Computed values

r2SCAN molecular dynamics gives the recoil ejection of GaCl from the surface of GaN(0001) at an Cl coverage of 3/4 relative to the outermost Ga atoms (8.724 eV outward normal kick, whole GaCl moiety with shared ligands, anchored by 3 Ga-N, 1 Ga-Cl and 1 Cl-Ga bonds, Ga 2.12 Å below the highest atom, 1.05 nm² cell, 0 K, 1 trajectory) (remark: may be off, as the trajectory didn't conserve energy well) a GaCl$_3$ desorption angle, measured from the normal as it comes clear of 40 deg, a lateral kinetic energy of GaCl$_3$ as it clears the surface of 0.31 eV, a kinetic part of the GaCl$_3$ rovibrational energy at escape of 0.92 eV, a kinetic energy E$_k$ of the slab as the GaCl$_3$ comes free of the surface of 0.83 eV and a maximum displacement magnitude among slab atoms when the GaCl$_3$ has just cleared the surface of 1.28 Å.
DD-RSH-CAM gives cadmium incorporated on the tantalum sublattice in ferroelectric lithium metatantalate (remark: this charge state isn't settled) a minimum Cd–O interatomic distance in charge state -2 of 2.14 Å, a Cd off-site displacement, q = -2 of 0.05 Å, a minimum Cd–O interatomic distance in charge state -3 of 2.15 Å and a Cd off-site displacement, q = -3 of 0.04 Å.
RPBE ΔSCF on r2SCAN+rVV10 geometries predicts that a C atom (bonded to 3 H and N; one of 6 alike) of intact adsorbed As(NMe2)3 on bare (111)-oriented copper surface (θ = 1.14 nm⁻²) (remark: not checked against measurements; the hole is probably overscreened in this small cell) has a core-level C 1s binding-energy shift (relative to C bonded to 3 H and N in gaseous As(NMe2)3, after adding the adsorbate-free surface's work function) of -0.48 eV.
rev-vdW-DF2 predicts that atomic Cl adsorbed on Al/Ni-terminated NiAl(110) precovered with 7.5 Cl per nm² (surface cell area 0.94 nm²) (remark: this method missed its lab check on clean surfaces) has an E$_{ads}$ (negative if bound) of -3.62 eV and an adsorption energy difference from the bare surface (positive if weaker) of -0.30 eV.
r2SCAN on HSE06 geometries gives Ca on Al's site next to Mg on Al's site in wurtzite AlN (P63mc) (charge -1, spin 1/2, about Cs symmetry, nucleus: Ca with 5 N at 2.18 to 2.89 Å, part of the defect, 2.19 Å from the atom with the most spin) a C$_Q$(⁴³Ca) of -2.91 MHz and a spin density integrated over the atom's Voronoi cell of 0.048 electrons.
r2SCAN+rVV10 gives perovskite NaTaO3 ((111) film at +2% biaxial strain, space group P21/c) (remark: not checked against measurements) a VBM O fraction of 0.99 and a proportion of the conduction band edge derived from tantalum states of 0.96.
r2SCAN+rVV10 predicts that the reaction O-Fe(iPr-amd)* + H2O + H2O → O-Fe(OH)* + HiPr-amd + H2O (co-reactant's ligand exchange; following O-H* + Fe(iPr-amd)2 → O-Fe(iPr-amd)* + HiPr-amd; the grafted Fe is bonded to one O and one OH of the surface; iPr-amd = N,N'-diisopropylacetamidinato) on α-cristobalite SiO$_2$(101) surface with a single-silanol density of 4.9 nm⁻² (1.63 nm² surface cell) (remark: not checked against measurements) has a joint adsorption energy of the two molecules in the pre-reaction state, bound if negative of -1.43 eV, a ΔE$_{rxn}$ from the separated reactants to the separated products of 0.67 eV, an energy of the separated products relative to the separated reactants, at the best site found of 0.37 eV, a product-complex energy relative to the separated reactants (products adsorbed, not yet desorbed) of -1.48 eV and a combined desorption energy of both gas-phase products of 2.14 eV.
PBEsol gives anatase-type TiO$_2$ with S occupying 1 of the O sites in 16 formula units (stress-free, space group P1, the ideal anatase cell's axes a ≤ b) (remark: the same calculation in r2SCAN+rVV10 missed its lab check; functionals give different space groups; the cell is polar, so this may be a frozen ferroelectric's response) an a-axis soft-mode frequency of 236 cm^-1, a soft-mode frequency ω$_s$ in the b direction of 75 cm^-1, a soft-mode frequency along the c axis of 321 cm^-1, a ratio of the soft-mode dielectric strength to the ionic permittivity along a of 0.15, a fractional soft-mode contribution to ε$_{ion}$ along b of 0.16 and a soft-mode fraction of the ionic dielectric tensor component ε$_{ion}$,cc of 0.23.